DFT results

| crystal | symmetry | method | Re εr at 633 nm wavelength | imaginary dielectric function ε2(633 nm) |
|---|---|---|---|---|
| Y₈C₃OS₄ | R3̄m | DFT-r2SCAN | 7.0 | 4.3 |
| LaPdSn₂ | Cmcm | DFT-r2SCAN | 0.48 | 16 |
| Hf4GeAs3 | P-3m1 | DFT-r2SCAN | -0.47 | 17 |
| Sc₆MgAg₅ | Immm | DFT-r2SCAN | -1.5 | 9.0 |
| La4OsRhCl2 | P2/m | r2SCAN+rVV10 | 7.2 | 10 |
| Zr₃Pd₂CuAl₃ | P6̄2m | DFT-r2SCAN | -0.40 | 26 |
| La₂PtGa | P2₁/m | DFT-r2SCAN | -6.3 | 12 |
| HfMnFe | Imma | DFT-r2SCAN | 6.1 | 30 |
| LaCu₂GeN | Cmcm | DFT-r2SCAN | -1.5 | 8.8 |
| Mg2RhAu3 | Pm | DFT-r2SCAN | -6.0 | 19 |
| La₃Ru₈B₆ | Fmmm | DFT-r2SCAN | 1.0 | 13 |
| Pd₈Au₂Te | C2/m | DFT-r2SCAN | -9.4 | 21 |
| FeRuSi₂ | P4/mmm | DFT-r2SCAN | 9.5 | 13 |
| Au2MnIn | Fm-3m | DFT-r2SCAN | -10 | 14 |
| Ta₂Ni₃Pd₄ | C2/m | DFT-r2SCAN | 8.7 | 28 |
| Y₃AuAl₃Sn₂ | P6̄2m | DFT-r2SCAN | 4.8 | 22 |